DFT results

## Sr2CaGa2Ge2 (Immm)
DFT (r2SCAN) results
width of the hyperbolic region: 0.48 eV
mean ε2 over 800–2500 nm (interband only, no Drude term): 8.1

## Ni2Sc2Zn3 (#12)
DFT (r2SCAN) results
width of the hyperbolic region: 0.00 eV
mean ε2 over 800–2500 nm (interband only, no Drude term): 43

## MgPt2Sc2 (#71)
DFT (r2SCAN) results
width of the hyperbolic region: 0.00 eV
mean ε2 over 800–2500 nm (interband only, no Drude term): 25

## Ca2Cu2Zn3 (#12)
DFT (r2SCAN) results
width of the hyperbolic region: 0.00 eV
mean ε2 over 800–2500 nm (interband only, no Drude term): 37

## InOY3 (#129)
DFT (r2SCAN) results
width of the hyperbolic region: 0.00 eV
mean ε2 over 800–2500 nm (interband only, no Drude term): 28

## Sc5RuRh4 (P4/mmm)
DFT (r2SCAN) results
width of the hyperbolic region: 0.00 eV
mean ε2 over 800–2500 nm (interband only, no Drude term): 45

## Ag12InMg3 (#123)
DFT (r2SCAN) results
width of the hyperbolic region: 0.00 eV
mean ε2 over 800–2500 nm (interband only, no Drude term): 14

## RhIn2Sn (Cmcm)
DFT (r2SCAN) results
width of the hyperbolic region: 0.00 eV
mean ε2 over 800–2500 nm (interband only, no Drude term): 48

## GaGe3La2Pd4 (#115)
DFT (r2SCAN) results
width of the hyperbolic region: 0.00 eV
mean ε2 over 800–2500 nm (interband only, no Drude term): 35

## AsIn2Pt3 (#63)
DFT (r2SCAN) results
width of the hyperbolic region: 0.00 eV
mean ε2 over 800–2500 nm (interband only, no Drude term): 41

## NiRuSi2Y (#119)
DFT (r2SCAN) results
width of the hyperbolic region: 0.00 eV
mean ε2 over 800–2500 nm (interband only, no Drude term): 33

## Al3Rh2Sr2 (#12)
DFT (r2SCAN) results
width of the hyperbolic region: 0.00 eV
mean ε2 over 800–2500 nm (interband only, no Drude term): 35